{"formula": "C_O-H complex near the a-HfO2/a-InGaZnO4 interface", "case": "within non-crystalline InGaZnO4, 3.7 Å from interface no. 2", "xc": "hybrid DFT (HSE06)", "remark": "one site in one model; includes a wider rearrangement of the stack; an unsure charge correction; the passivant doesn't stay bonded at the defect; its depth differs with its charge; not checked against measurements", "energy released on binding a free H atom, with the defect in charge state +5 both before and after [eV]": 4.20, "binding energy of H relative to a free H atom (positive if bound), Fermi level at the VBM of amorphous InGaZnO4 [eV]": 4.98, "energy gain on capture of a free H atom (positive if bound), Fermi level at the centre of the a-InGaZnO4 gap [eV]": 3.67, "energy gain on capture of a free H atom (positive if bound), Fermi level at the a-InGaZnO4 conduction band minimum [eV]": 2.58}